YNiGe$_2$ [Cmcm, No. 63], r2SCAN-optimized geometry with lattice parameters a < c < b by LAK => ballistic conductance per area (across the (111) plane) 0.533 ×10¹⁵ S/m²
HfSiO4 [I41/amd], vacancy of O next to a vacancy of O, charge -3, spin 1/2, about C1 symmetry, nucleus: O with 1 Si at 1.71 Å and 2 Hf at 2.08 to 2.17 Å, 3.76 Å from the atom with the most spin by r²SCAN on HSE06 geometries (remark: in a test radical the isotropic part was over 25% off the all-electron value) => isotropic ¹⁷O hyperfine coupling a -25.0 MHz, axial ¹⁷O hyperfine coupling b (A∥ = a + 2b) -2.82 MHz
InAs (F-43m) at a substitutional S doping level of 6.6×10²⁰ cm⁻³ (As-site dopant fraction x = 3.7%), neutral dopants in a periodic supercell, lattice constants fixed at the undoped r2SCAN+rVV10 values, without SOC by r²SCAN (remark: the same calculation in HSE06 missed its lab check; the sampled k-points may miss some valleys) => optical effective mass of the electrons 0.246 m_e, unscreened plasma energy 1.92 eV
silicon (Si), hafnium in an interstitial position (Hf$_\text{i}$), charge 0, spin 1, about C3v symmetry, nucleus: Hf with 10 Si at 2.47 to 2.82 Å, part of the defect and with the most spin by HSE06 (remark: hardly checked against measurements for such a metal; the ground state is unsure; sensitive to the k-mesh; rough, as it's sensitive to the k-mesh; the orbital term is left out, and may be large; the isotropic part lacks core polarization) => principal ¹⁷⁷Hf hyperfine value (smallest in size) -1.74 MHz, principal ¹⁷⁷Hf hyperfine value (middle in size) -1.74 MHz, principal ¹⁷⁷Hf hyperfine value (largest in size) -7.49 MHz
formation of MoO$_2$(SiH$_2$I)I from MoO$_2$I$_2$ and SiH$_2$ via gas-phase insertion by r²SCAN-D4//ωB97X-D3(BJ) (remark: the same calculation in ωB97M-V missed its lab check on transition metals' reaction enthalpies; a species has a lower, rearranged form; the bond is only partly broken in the product) => reaction enthalpy at 298 K -198.0 kJ/mol
amorphous Ga-Zn-O with Ga:Zn = 5:1, O atom (neighbours Ga at 1.89 Å (which has 5 O), Ga at 1.91 Å (3 O), Ga at 2.03 Å (5 O), Zn at 2.38 Å (5 O); 2.5 Å from the defect) at an O vacancy holding two H (charge +1; as H2; the missing O was bonded to 3 Ga; nearest metals Ga at 1.7 Å, Ga at 2.6 Å, Ga at 2.8 Å, Ga at 2.9 Å and Ga at 3.4 Å) by HSE06 on r²SCAN geometries (remark: a learned potential made the glass; this form is never the stable one in HSE06) => net s spin on the atom (in its PAW sphere) 0.007 electrons, net p spin on the atom (in its PAW sphere) 0.047 electrons
CO on Mo(110) by RPBE//rev-vdW-DF2 (remark: the same calculation in rev-vdW-DF2 missed its lab check) => adsorption energy (negative if bound) -1.45 eV, formation energy (against CH4(g), H2O(g) and H2(g)) 1.27 eV
gas-phase dissociative electron attachment e⁻ + Se(OEt) → Se + OEt⁻ by CCSD(T)//ωB97X-D3(BJ) (remark: not checked against measurements) => thermochemical threshold energy at 0 K 0.73 eV
SO$_2$ + O⁻ channel of DEA to gaseous SO$_3$ by r²SCAN-D4//ωB97X-D3(BJ) (remark: not checked against measurements) => thermochemical threshold energy at 0 K 2.24 eV
disordered RuO2 layer on Ru(0001), with 3.8 OH per nm² (a model of ruthenium's native oxide), reaction O-H* + Ru(tmm)(CO)3 → O-Ru(CO)3(tmm·H)* (Ru(tmm)(CO)3 = tricarbonyl(trimethylenemethane)ruthenium) at a full inhibitor layer of bis(dimethylamino)dimethylsilane (bound by SiMe2(NMe2)2 + H* → SiC4H12N* + C2H7N; 1.9 per nm²), 1.57 nm² cell, gas at 10 Pa by transition-state theory on rev-vdW-DF2//r²SCAN+rVV10 (remark: not checked against measurements; from a constrained structure, not a true saddle; its electronic state is in doubt; one patch of a glass that a learned potential made; other bonds change too; the product can fall back, so it assumes a further step that takes 1 s; the true top may be higher; with estimated vibrations) => log10 of the net rate per site in s⁻¹, ignoring competing reactions (150 °C) -26.1, log10 of the net rate per site in s⁻¹, ignoring competing reactions (250 °C) -23.8, log10 of the net rate per site in s⁻¹, ignoring competing reactions (350 °C) -22.3
gaseous RhCl(PF3)2, 10 Pa diluted in 100 Pa N$_2$ by unimolecular rate theory on ωB97M-V//PBE0-D3(BJ) (remark: this method missed its lab check on main-group rates; faster routes may be missing) => log10 of an upper bound on the total one-step unimolecular decomposition rate in s⁻¹ (100 °C) -8.5, log10 of an upper bound on the total one-step unimolecular decomposition rate in s⁻¹ (200 °C) -2.6, log10 of an upper bound on the total one-step unimolecular decomposition rate in s⁻¹ (300 °C) 1.2, log10 of an upper bound on the total one-step unimolecular decomposition rate in s⁻¹ (400 °C) 3.9, temperature at which an upper bound on the total one-step unimolecular decomposition rate reaches 0.01 s⁻¹ 215 °C
Ir/Ru/Ir sandwich with fcc (111) leads and a 4-plane hcp Ru(0001) spacer, ordered from bottom to top, strained by ≤ 0.4%, parallel close-packed rows, top and bottom leads aligned by RPBE (remark: the same calculation in r2SCAN missed its lab check; an idealized interface) => work of adhesion (between the Ru and the upper Ir) 4.60 J/m²
gaseous Ir(NMe2)⁺, doublet, cation of: (dimethylamido)iridium by r²SCAN-D4//ωB97X-D3(BJ) (remark: a ground state's spin is unsure) => electronic energy of the quartet relative to the doublet 0.15 eV
a-WO$_3$ surface (4.1 OH nm⁻²) representing the native oxide of tungsten, MoOF4 adsorbed, cell footprint 1.46 nm², gas pressure set to 10 Pa by transition-state theory on ωB97M-V//r²SCAN+rVV10 (remark: not checked against measurements; one patch of a glass that a learned potential made) => log10 of the equilibrium fractional coverage by the intact molecule, ignoring reactions (250 °C) -4.1
gallium nitride (GaN), iron in an interstitial position (Fe$_\text{i}$), +1 charge state, S = 3/2, near-C3v symmetry by HSE06 => net spin on all the Fe atoms 2.77 electrons, net spin on all the Ga atoms 0.02 electrons, net spin on all the N atoms 0.20 electrons
MoO(NH$_2$)Cl$_3$* dissociation to MoO(NH$_2$)Cl$_2$* and Cl* on the Mo/N termination of β-Mo$_2$N(001) by optB88-vdW//rev-vdW-DF2 (remark: this method puts whole depositions too far uphill) => reaction energy (each species adsorbed separately) -0.84 eV
α-alumina [R$\bar{3}$c, No. 167], complex formed by the aluminum vacancy and chlorine substituting for oxygen (V$_\text{Al}$–Cl$_\text{O}$), charge state -2 by r²SCAN => Bader charge of O (mean over 4 atoms 2.3 Å from the defect's centre) -1.64 e, Bader charge of Al (one atom 2.4 Å from the defect's centre) 2.50 e, Bader charge of Al (one atom 2.7 Å from the defect's centre) 2.49 e, Bader charge of Al (one atom 2.8 Å from the defect's centre) 2.51 e, Bader charge of O (one atom 2.8 Å from the defect's centre) -1.64 e, Bader charge of O (one atom 2.9 Å from the defect's centre) -1.67 e
tantalum nitride (TaN) [P$\bar{6}$m2, No. 187], vacancy-mediated silicon diffusion, replacing nitrogen, with a nitrogen-site vacancy as its partner by r²SCAN (remark: not checked against measurements; activation energies built on it missed their lab check) => migration barrier (within the (001) plane) 4.67 eV, upper bound on the migration barrier (in all three dimensions) 7.49 eV, top of the highest hop in which the guest moves (above the lowest guest-vacancy pair) 3.10 eV
amorphous indium gallium zinc oxide with an atomic ratio of In:Ga:Zn = 1:1:4, Ga atom (bonded to 4 O; 3.92 Å from the defect) at an O vacancy (charge 0; the missing O was bonded to 4 Zn; nearest metals Zn at 1.5 Å, Zn at 1.8 Å, Zn at 1.9 Å, Zn at 2.8 Å and Zn at 3.3 Å) by r²SCAN (remark: such values missed their lab check; a learned potential made the glass) => quadrupole coupling C_Q of ⁷¹Ga -13.1 MHz, field-gradient asymmetry η 0.82
gas-phase formation of Al(CH$_3$)$_2$I and HCl from Al(CH$_3$)$_2$Cl and HI by protonolysis by transition-state theory with Eckart tunneling on CCSD(T)//ωB97X-D3(BJ) (remark: the same calculation in ωB97M-V missed its lab check on rates; its basis overbinds saddles with such heavy atoms, so the barrier is probably too low) => log10 of the rate constant in cm³ molecule⁻¹ s⁻¹ (100 °C, high-pressure limit) -14.4, log10 of the rate constant in cm³ molecule⁻¹ s⁻¹ (200 °C, high-pressure limit) -14.2, log10 of the rate constant in cm³ molecule⁻¹ s⁻¹ (300 °C, high-pressure limit) -13.9, log10 of the rate constant in cm³ molecule⁻¹ s⁻¹ (400 °C, high-pressure limit) -13.8
intermediate species in the vapor-phase ligand exchange of RuF5 with AlCl3 producing RuClF4 and AlCl2F, quartet, with both the old and the new bonds, off the path by ωB97X-D3(BJ) (remark: spin-contaminated) => Ru-F distance (bond that the reaction breaks) 2.03 Å, Ru-F Mayer bond order (bond that the reaction breaks) 0.38, Al-Cl distance (bond that the reaction breaks) 2.28 Å, Al-Cl Mayer bond order (bond that the reaction breaks) 0.62, Ru-Cl distance (bond that the reaction forms) 2.37 Å, Ru-Cl Mayer bond order (bond that the reaction forms) 0.74
CH$_3$NCHO* → CH$_3$NCO* + H* on Cu(111) by r²SCAN+rVV10//rev-vdW-DF2 (remark: not checked against measurements) => reaction energy (each species adsorbed separately) 0.81 eV
tungsten (W) [Im$\bar{3}$m, No. 229], boron in an interstitial position (B$_\text{i}$), lowest-energy site, B coordinated by 6 W, relative to α-rhombohedral B by PBEsol on rescaled r²SCAN geometries (remark: the same calculation in r2SCAN missed its lab check on heats of solution) => solution energy (without zero-point energy) 2.18 eV
AlCl4* → AlCl3* + Cl* step on the Al-terminated γ-TiAl(110) slab by r²SCAN+rVV10//rev-vdW-DF2 (remark: this method puts whole depositions too far uphill; the slab's lower magnetic state isn't used) => reaction energy (each species adsorbed separately) -0.25 eV
a-Al$_2$O$_3$ on a-SiO$_2$, O atom (bonded to 3 Al at 1.75 to 1.88 Å; 5.2 Å into the amorphous Al2O3 from the interface) in a stack by r²SCAN ΔSCF on HSE06 geometries (remark: atoms' shifts narrowly missed their lab check; one small model of the interface) => core-level O 1s binding-energy shift (relative to the mean line inside the amorphous Al2O3) 0.00 eV
low-density amorphous InGaZnO$_4$ (4.75 g/cm³), In atom (neighbours O at 2.12, 2.15, 2.17, 2.25 and 2.43 Å; H at 1.91 Å; nearest metal Zn at 3.01 Å; 1.91 Å from the defect) at an O vacancy holding two H (charge 0; as two H on metals; the missing O was bonded to 2 In and 1 Ga; nearest metals Ga at 1.7 Å, In at 2.0 Å, In at 2.4 Å, Ga at 3.3 Å and Zn at 3.8 Å) by r²SCAN (remark: such values missed their lab check, which had only other elements; a learned potential made the glass) => quadrupole coupling C_Q of ¹¹⁵In -198 MHz, field-gradient asymmetry η 0.58
clean (10$\bar{1}$0) surface of GaN, reaction Mg (adatom) + Ga (top layer) → Mg (top layer) + Ga (adatom) (incorporation of an adatom), cell cross-section 1.32 nm² parallel to the surface by rev-vdW-DF2//r²SCAN+rVV10 (remark: not checked against measurements) => incorporation energy (negative if favourable) -0.99 eV
Co at the Σ5 (210)[001] symmetric tilt grain boundary in fcc Rh, substituting for Rh, 6.19 solute atoms per nm² by PBEsol => magnetic moment of the Co solute 1.64 μB
an adlayer of atomic Rh on Al/Rh-terminated RhAl(110), 1.01 nm² cell by r²SCAN+rVV10//rev-vdW-DF2 (remark: not checked against measurements; lies above a mixture of thinner and denser layers in rev-vdW-DF2) => mean formation energy per adsorbate (4.0 per nm², against Rh(s)) 0.88 eV, mean formation energy per adsorbate (5.9 per nm², against Rh(s)) 0.82 eV, mean formation energy per adsorbate (7.9 per nm², against Rh(s)) 0.65 eV, mean formation energy per adsorbate (9.9 per nm², against Rh(s)) 0.54 eV, mean formation energy per adsorbate (11.9 per nm², against Rh(s)) 0.45 eV, mean formation energy per adsorbate (13.8 per nm², against Rh(s)) 0.34 eV
O vacancy near the interface of a-HfO$_2$ on ML WSe$_2$, interface 2, depth 3.5 Å into a-HfO$_2$, 4 hafnium neighbors by HSE06+D3(BJ) (remark: one site in one model; one charge is only metastable; a lower structure may be missing; this method missed its lab check; includes rebonding) => mass-weighted displacement ΔQ between the charge states (+2/0) 12.7 amu^½ Å
gas-phase reaction BMe2(OEt) → BHMe2 + MeCHO by transition-state theory on r²SCAN-D4//PBE0-D3(BJ) (remark: not checked against measurements) => log10 of the high-pressure rate constant in s⁻¹ (200 °C) -10.3, log10 of the high-pressure rate constant in s⁻¹ (300 °C) -6.1, log10 of the high-pressure rate constant in s⁻¹ (400 °C) -3.2
adsorbed Si$_2$H$_6$ on a fluorinated monoclinic ZrO$_2$ ($\bar{1}$11) surface carrying 18.0 F atoms per nm², adsorbed without dissociation, 0.75/nm² by r²SCAN+rVV10 (remark: the surface is metastable, as it has a lower form; some Bader basins are ill defined) => net Bader charge on the adsorbate 0.09 e